First-principles data

clean (0001) surface of cobalt, surface Co atom (bonded to H and 9 Co; level with the adsorbate-free surface's top heavy atom; one of 4 alike) beside reacted SiH2Cl2 (split into Cl2Si (on Co) and 2 × H (on Co)), adsorbed at a surface density of 1.19 × 10¹⁴ per cm²; r2SCAN ΔSCF on r2SCAN+rVV10 geometries (remark: its lab check passed, but had no case like this; its calibration, in a metal, may not carry over; other products may be lower; about the mean of a spin-split line); Co 2p3/2 core-level binding energy relative to EF (calibrated against one experimental peak): 778.39 eV